Calculated properties

1. ScPd2Ge3 in I4/mmm: DFT (r2SCAN) spectral extent of optical hyperbolicity 0.00 eV, ⟨ε2^inter⟩ (800–2500 nm) 39